DFT results

Formula  Symmetry  Case  Method  Result
Ru2Si  P-62m  on the lattice of Co2Si  DFT-PBEsol  electronic density of states near the Fermi level (within about 0.2 eV) 0.570 states/eV per atom
V6IrCo  Pm-3  -  DFT-r2SCAN  ΔEf -0.4 eV/atom
LaY2AlN  P4/mmm  -  PET-OMAD-S (machine-learned potential)  ΔEf -0.9 eV/atom
Sr2FeAgO6  R-3  -  rev-vdW-DF2  calculated band gap 0.0 eV